Q: What does DFT-r2SCAN give for Li4Hf16Pd17Sn17 (I-4) (element: Sn)?
A: The range of the isomer shifts of ¹¹⁹Sn's sites is 0.01 mm/s and the quadrupole splitting of ¹¹⁹Sn is 0.20 mm/s.